Calculated properties

reaction Rh(acac)(CO)2* → Rh(CO)2* + acac* on Rh(111) precovered with 5.7 NH per nm², 1.57 nm² cell, acac: acetylacetonate; harmonic transition-state theory on RPBE//rev-vdW-DF2 (remark: DFT didn't follow the whole path; may be too fast, as any rise to the separated fragments isn't counted); base-10 logarithm of the forward reaction rate constant in s⁻¹ at 200 °C: -11.8; base-10 logarithm of the forward reaction rate constant in s⁻¹ at 300 °C: -7.5; base-10 logarithm of the forward reaction rate constant in s⁻¹ at 400 °C: -4.4; log10 of the reactive sticking coefficient at 300 °C, neglecting site blocking by the layer: -25.1
the reaction cyclo[CH2CH2CH2CH2CH2]* → cyclo[CH2CH2CH2CH2CH]* + H* on Si-terminated PtSi(011) (axes b < a < c); harmonic transition-state theory on rev-vdW-DF2 (remark: this method missed its lab check on barriers); base-10 logarithm of the forward reaction rate constant in s⁻¹ at 200 °C: 1.3; base-10 logarithm of the forward reaction rate constant in s⁻¹ at 300 °C: 3.1; base-10 logarithm of the forward reaction rate constant in s⁻¹ at 400 °C: 4.4; log10(k_rev/s⁻¹) at 300 °C, per site at unit coverages: -5.9; log10 of the reactive sticking coefficient at 300 °C: -9.2
the reaction CH3C* + O* → CH2C* + OH* on Mo(110); harmonic transition-state theory on rev-vdW-DF2 (remark: this method missed its lab check on barriers); log10(kf/s⁻¹) at 200 °C, per site at unit coverages: -3.3; log10(kf/s⁻¹) at 300 °C, per site at unit coverages: -0.6; log10(kf/s⁻¹) at 400 °C, per site at unit coverages: 1.3; log10(k_rev/s⁻¹) at 300 °C, per site at unit coverages: 8.3
surface reaction Ru(CH2CHCHCH2)_ads → Ru(CH2CHCHCH)_ads + H_ads on single-crystal Ru(10-15); harmonic transition-state theory on rev-vdW-DF2 (remark: this method missed its lab check on barriers); base-10 logarithm of the forward reaction rate constant in s⁻¹ at 200 °C: 7.9; base-10 logarithm of the forward reaction rate constant in s⁻¹ at 300 °C: 8.7; base-10 logarithm of the forward reaction rate constant in s⁻¹ at 400 °C: 9.4; log10(k_rev/s⁻¹) at 300 °C, per site at unit coverages: 5.7
loss of one I atom from adsorbed AlF2I to the Al/Ir-terminated IrAl(110) surface, leaving AlF2* and I*; harmonic transition-state theory on r2SCAN+rVV10//rev-vdW-DF2 (remark: the same calculation in rev-vdW-DF2 missed its lab check on barriers; a pose with a barely broken bond is lower; DFT didn't follow the whole path); base-10 logarithm of the forward reaction rate constant in s⁻¹ at 200 °C: 12.4; base-10 logarithm of the forward reaction rate constant in s⁻¹ at 300 °C: 12.4; base-10 logarithm of the forward reaction rate constant in s⁻¹ at 400 °C: 12.4
the reaction SiHF3* → SiF3* + H* on Si-terminated C54-TiSi2(111); harmonic transition-state theory on optB88-vdW//rev-vdW-DF2 (remark: the same calculation in rev-vdW-DF2 missed its lab check on barriers; a pose with a barely broken bond is lower; DFT didn't follow the whole path); base-10 logarithm of the forward reaction rate constant in s⁻¹ at 200 °C: 8.1; base-10 logarithm of the forward reaction rate constant in s⁻¹ at 300 °C: 8.6; base-10 logarithm of the forward reaction rate constant in s⁻¹ at 400 °C: 8.9
H transfer from adsorbed CH3CH2CH3 to the Ni/Si-terminated NiSi(010) surface (unit cell with b < a < c) to give CH3CH2CH2* and H*; harmonic transition-state theory on RPBE//rev-vdW-DF2 (remark: the reactant is unbound in this method, so this means little); base-10 logarithm of the forward reaction rate constant in s⁻¹ at 200 °C: -3.0; base-10 logarithm of the forward reaction rate constant in s⁻¹ at 300 °C: -0.4; base-10 logarithm of the forward reaction rate constant in s⁻¹ at 400 °C: 1.4
reaction NH* → H* + N* on Si-terminated TiSi(210) (axes b < c < a); harmonic transition-state theory on RPBE//rev-vdW-DF2; base-10 logarithm of the forward reaction rate constant in s⁻¹ at 200 °C: -1.7; base-10 logarithm of the forward reaction rate constant in s⁻¹ at 300 °C: 0.9; base-10 logarithm of the forward reaction rate constant in s⁻¹ at 400 °C: 2.8; log10(k_rev/s⁻¹) at 300 °C, per site at unit coverages: 3.7